Simulation summary

Crystal, Symmetry, Case, Method, Remark, Result
CuNa4KO2Se, "P4/mmm, No. 123", -, MACE-MPA-0 (machine-learned potential), without LO-TO splitting, highest-frequency Γ mode without LO–TO splitting 626 1/cm
IrLi2Sb, "F-43m, No. 216", -, SevenNet-0 (machine-learned potential), -, VRH shear modulus G 20.87 GPa; E_Hill 58.43 GPa; single-crystal elastic constant C11 106.2 GPa; single-crystal elastic constant C12 93.17 GPa; single-crystal elastic constant C44 43.06 GPa; Voigt-Reuss-Hill Poisson ratio ν_VRH 0.400
GaAl2Cr6C3, "C2/m, No. 12", -, rev-vdW-DF2, doubtful: it includes the strain energy of another functional's geometry, formation energy from the elements -0.1 eV/atom
iron palladium, "I4_1/amd, No. 141", "ε_biax = +1% in the (001) plane, all other strains zero", PET-OMat-S (machine-learned potential), without LO-TO splitting, highest-frequency Γ mode without LO–TO splitting 210 1/cm